Computed values

rhombohedral Zn₂Cd₂S₃Se in R3m
functional: HSE06
calculated smallest direct gap: 2.175 eV

rhombohedral AlGa₄N₂As₃ in R3m, neutral nitrogen vacancy (V_N) (next to 4 Ga), 30-atom supercell
functional: vdW-DF
density of states within about 0.4 eV of the Fermi level: 0.188 states/eV per atom

Sr2PdAg in P4/mmm
functional: PBEsol
remark: without LO-TO splitting
highest zone-center phonon frequency: 144 cm-1

orthorhombic HgCd₄S₄Se in Imm2
functional: HISS
calculated smallest direct gap: 1.782 eV
hole mass (harmonic mean over directions): 0.418 m_e

tetragonal In₄RbI₅ in I4/m
functional: HSE06
calculated band gap: 2.41 eV

tetragonal AlZnZr₂ in I4/mmm, gallium dopant on an aluminum site (Ga_Al), site fraction 1/8
functional: PBEsol
density of states within about 0.4 eV of the Fermi level: 0.729 states/eV per atom

HgMgI₂, (11-20)-oriented film, around 8 Å in thickness, indices relative to the ordered structure's axes
functional: LDA
calculated smallest direct gap: 1.918 eV

orthorhombic Sn₂SrO₃ in Cmcm
functional: PBEsol
mean electron effective mass: 0.13 m_e

tetragonal GaIn₄AsSb₄ in I-4m2, (100) facet, film thickness 4.5 Å
functional: r2SCAN
calculated smallest direct gap: 1.016 eV

MoOCl3 in C2, N substituting for O, 1 in 6
functional: r2SCAN+rVV10
net spin moment of the cell: 5 μB

rhombohedral Mo₇Ta in R-3m, vanadium dopant on a molybdenum site (site 2 of 4), site fraction 1/28
functional: r2SCAN
substitution energy: -0.34 eV

Sr2Pd2CuGe3 in Pm
functional: HSE06
calculated band gap: 0.00 eV

V3Mo5N8 in P-3m1, As substituting for N (next to 3 Mo and 3 V), 1 in 16
functional: r2SCAN
substitution energy: 3.72 eV

tetragonal ZnPd₆W in P4/mmm, neutral antisite palladium on the tungsten sublattice (Pd_W), 32-atom supercell
functional: r2SCAN+D3(BJ)-ATM
density of states within about 0.4 eV of the Fermi level: 0.619 states/eV per atom

orthorhombic Sn₃Si₂ in Imma, neutral silicon vacancy (V_Si) (site 1 of 2), in the tin-rich limit, using a cell of 30 atoms
functional: HSE06
remark: doubtful: it includes the strain energy of another functional's geometry
formation energy: 1.32 eV

Hf2Zr2NbS10 in P3m1
functional: OFR2
density of states within about 0.4 eV of the Fermi level: 0.219 states/eV per atom

tetragonal Ga₅Mn₂Ti in I4/mmm
functional: r2SCAN
lowest optical phonon at the zone centre (negative if imaginary): 114.5 cm⁻¹

tetragonal CuRu₂Sc₃ in P4/mmm
functional: PET-OMat-S (machine-learned potential)
shear modulus (Hill average): 41.73 GPa
Young's modulus (Hill average): 111.2 GPa
elastic constant C11: 190.7 GPa
elastic constant C12: 65.97 GPa
elastic constant C13: 86.82 GPa
elastic constant C33: 140.9 GPa

monoclinic AlAg₂ in P2₁/m, (010) facet, film thickness 8.9 Å
functional: LDA
work function: 4.51 eV

rhombohedral Sn₄PdIr₂ in R-3m, (10-11) facet, film thickness 7.2 Å
functional: vdW-DF
remark: doubtful: it includes the strain energy of another functional's geometry
surface energy: 0.88 J/m2

orthorhombic IrNiCuS₄ in Imma
functional: optB88-vdW
density of states within about 0.4 eV of the Fermi level: 0.511 states/eV per atom

Sr2Au3Zn4Sn in P-4m2, neutral Au vacancy (4-fold site), 30-atom cell
functional: rev-vdW-DF2
density of states within about 0.4 eV of the Fermi level: 0.438 states/eV per atom

trigonal Zn₃Cd₄MgS₈ in P3m1, indium dopant on a zinc site (In_Zn) (site 3 of 3), x_In = 16.7%
functional: PBEsol
remark: doubtful
net spin moment of the cell: 0.067 μB
largest spin moment on one atom: 0.015 μB

tetragonal Pt₄Rh₄W in I4/mmm, (001) facet, film thickness 3.9 Å
functional: MACE-MPA-0 (machine-learned potential)
surface energy: 2.17 J/m2

trigonal CdPb₂Se₂Te in P-3m1, neutral cadmium vacancy (V_Cd), 24-atom cell, μ_i = μ_i(pure element)
functional: r2SCAN
formation energy: 2.18 eV

hexagonal In₃Rh₂Sc₃ in P-62m
functional: rev-vdW-DF2
density of states within about 0.4 eV of the Fermi level: 0.632 states/eV per atom

tetragonal Ag₂Mg₆Sr in P4/mmm, potassium dopant on a strontium site (K_Sr), site fraction 1/4
functional: r2SCAN
substitution energy: 1.34 eV

monoclinic VCl₃ in C2/m, 2D slab, number of layers: 1
functional: rVV10
work function: 6.11 eV

orthorhombic Mo₅V in Cmmm, (100) facet, film thickness 8.8 Å
functional: PBEsol
work function: 4.65 eV

Cu7In in Fm-3m, neutral In vacancy, 32-atom cell
functional: HSE06
density of states within about 0.4 eV of the Fermi level: 0.217 states/eV per atom

orthorhombic Al₂In₃P₄As in Imm2
functional: PBEsol
longitudinal speed of sound in a polycrystal: 5.345 km/s
transverse speed of sound in a polycrystal: 2.918 km/s
elastic Debye temperature: 337.1 K

monoclinic Sn₂Ge₂STe₃ in Cm
functional: HSE06
calculated band gap: 0.45 eV